Simulation summary

According to DFT (LDA), Be<sub>2</sub>Zn<sub>4</sub>S<sub>2</sub>TeSe<sub>3</sub> (#5) has a mean electron mass of 0.16 electron masses.

According to DFT-r2SCAN, Cu<sub>2</sub>MnSiSe<sub>4</sub> (#42) has a mean electron mass of 0.32 electron masses.

At the AM05 level, MgAg2SiS4 (Pmn21) shows a mean electron mass of 0.22 electron masses.

According to DFT-r2SCAN, Zn<sub>3</sub>PI<sub>3</sub> (#6) has a mean electron mass of 0.20 electron masses.

At the DFT-r2SCAN level, RbZnGaBr<sub>6</sub> (#149) shows a mean electron mass of 0.70 electron masses.

At the DFT-PBEsol level, TaSbO<sub>5</sub> (#85) shows a mean electron mass of 0.52 electron masses.

At the DFT-PBEsol level, Ge4SSeTe2 (R3m, rhombohedral) shows a mean electron mass of 0.18 electron masses.

At the r²SCAN+D4 level, sodium tetrahydrogallate (NaGaH<sub>4</sub>) (#216) (remark: doubtful) shows a mean electron mass of 0.48 electron masses.

According to DFT-r2SCAN, MgTl2SiSe4 (I-42m) has a mean electron mass of 0.31 electron masses.

According to TASK, BaMgBiF (#129) has a mean electron mass of 0.33 electron masses.

According to DFT (LDA), Li<sub>2</sub>MgSiSe<sub>4</sub> (#82) (remark: doubtful) has a mean electron mass of 0.62 electron masses.

At the DFT-PBEsol level, AgYSSe (#160) shows a mean electron mass of 1.03 electron masses.

At the DFT-PBEsol level, MgBeZn<sub>2</sub>Te<sub>4</sub> (#160) shows a mean electron mass of 0.12 electron masses.

According to mTASK, zinc silicon nitride (ZnSiN<sub>2</sub>) (#156) has a mean electron mass of 0.26 electron masses.

According to DFT (LDA), IrSbP (#14) has a mean electron mass of 0.52 electron masses.

At the TASK level, GaNbO4 (I-4) (remark: doubtful) shows a mean electron mass of 4.17 electron masses.